Calculated properties

[DFT-HSE06] tetragonal Cs2CuAuI6(100) (No. 139), 16.1 Å thick film: surface energy σ = 0.1 J/m^2
[PET-MAD-S 1.6 (machine-learned potential)] monoclinic LiP (lithium monophosphide) (No. 14), (010)-oriented surface, 7.4 Å thick film: surface energy σ = 0.8 J/m^2
[PET-OMat-S (machine-learned potential)] Hf2Au2In (P42/mnm), (100) surface, 11.2 Å film: surface energy σ = 1.6 J/m^2
[SevenNet-l3i5 (machine-learned potential)] tetragonal HfNb4N5(100) (No. 87), 7.0 Å thick film: surface energy σ = 1.3 J/m^2
[EAM (force field)] orthorhombic Ti5TaCo6(010) (No. 65), 6.3 Å thick film: surface energy σ = 1.6 J/m^2
[MS-PBEl] tetragonal YSc2N3(100) (No. 129), 8.2 Å thick film (remark: doubtful: it includes the strain energy of another functional's geometry): surface energy σ = 2.5 J/m^2
[HISS] ZrTaC2 (P4/nmm), (100) surface, 9.6 Å film (remark: doubtful: it includes the strain energy of another functional's geometry): surface energy σ = 3.7 J/m^2
[DFT-PBEsol] orthorhombic Nb8Ge(010) (No. 69), 9.7 Å thick film: surface energy σ = 2.8 J/m^2